DFT results

| crystal | system | functional | remark | initial-state O 1s binding-energy shift (relative to its element's mean in the defect-free film) [eV] | initial-state O 1s binding-energy shift (relative to the same atom without the defect) [eV] |
|---|---|---|---|---|---|
| a-InGaZnO4 (low density, 4.75 g/cc) | O atom (bonded to 2 Ga and 1 Zn; 3.04 Å from the defect) at an O vacancy (charge 0; the missing O was bonded to 2 In and 1 Ga; nearest metals In at 1.5 Å, Ga at 1.9 Å, Zn at 3.0 Å, In at 3.1 Å and Ga at 3.4 Å) | r²SCAN | not checked against measurements; a learned potential made the glass; includes a lasting rearrangement of the glass; with the core hole its sign may differ | -0.11 | -0.25 |
| amorphous InGaZnO_x (In/Ga/Zn molar ratio 2/1/1) | O atom (bonded to 2 In and 2 Zn; 3.26 Å from the defect) at interstitial H (charge -1; as H on metal; nearest metals Ga at 1.9 Å, In at 2.0 Å, Zn at 2.5 Å, In at 3.0 Å and In at 3.1 Å) | r²SCAN | not checked against measurements; a learned potential made the glass; usually not the lowest form at this charge; without the cell's charged background, about 0.2 eV higher per unit of positive charge; with the core hole its sign may differ | 0.59 | -0.09 |
| amorphous Ga-Zn mixed oxide with a molar Ga-to-Zn ratio of 5:1 | O atom (neighbours Ga at 1.86 Å (which has 4 O), Ga at 1.90 Å (5 O), Ga at 1.90 Å (5 O); 2.41 Å from the defect) at interstitial H (charge -1; as H on metal; nearest metals Ga at 1.5 Å, Ga at 1.8 Å, Ga at 3.0 Å, Ga at 3.1 Å and Ga at 3.2 Å) | r²SCAN | not checked against measurements; a learned potential made the glass; usually not the lowest form at this charge; without the cell's charged background, about 0.2 eV higher per unit of positive charge; with the core hole its sign may differ | -0.58 | -0.85 |
| amorphous In-Ga mixed oxide with a molar In-to-Ga ratio of 1:1 | O atom (bonded to 2 In and 2 Ga; 3.21 Å from the defect) at an O vacancy (charge 0; the missing O was bonded to 3 In and 1 Ga; nearest metals Ga at 1.8 Å, In at 1.8 Å, In at 2.2 Å, In at 2.5 Å and Ga at 3.3 Å) | r²SCAN | not checked against measurements; a learned potential made the glass; with the core hole its sign may differ | 0.67 | 0.04 |